* interstitial H near the interface of amorphous SiO2 on β-Ga2O3(-201), 5.2 Å into the β-Ga2O3 from interface 2, bonded to 1 O at charge +1, bonded to 2 Ga at charge -1: r²SCAN (remark: one site in one model; one charge is only metastable; its depth differs with its charge; the same calculation in HSE06 missed its lab check) (+1/-1) CTL referenced to the VBM of β-Ga₂O₃ 3.03 eV